Computed values

[Pt(C2H8N2)(OH)(H2O)]+ in aqueous media, square planar, singlet, ligand bound by 2 amine N; ligand, in any protonation state: ethylenediamine | B3LYP-D4/C-PCM with no outer waters | d_min(Pt–Namine): 2.030 Å | longest ligand Pt–N(amino) bond distance: 2.078 Å | Pt–OH bond length: 2.016 Å | Pt–OH2 bond length: 2.101 Å